Computed values

dissociation of adsorbed CH$_3$CH$_2$CH$_2$C into adsorbed CH$_3$CH$_2$CHC and H on the Al/Ru-terminated RuAl(110) surface by r2SCAN+rVV10//rev-vdW-DF2 (remark: the same calculation in rev-vdW-DF2 missed its lab check; the slab's lower magnetic state isn't used) -> transition-state energy relative to the adsorbed reactant 0.52 eV